DFT results

Fe₇O₁₂Zn₂ [No. 141], element: Fe / r2SCAN, contact part / Fermi contact hyperfine field at Fe: 30.0 T